Computed values

BEEF-vdW run on orthorhombic Co4Ti5ZrSi6 [Amm2] (remark: doubtful: it includes the strain energy of another functional's geometry) finished: ΔE_mix vs. Cmcm Zr3Co2Si3 and Cmcm Ti3Co2Si3 = 4.724 meV/atom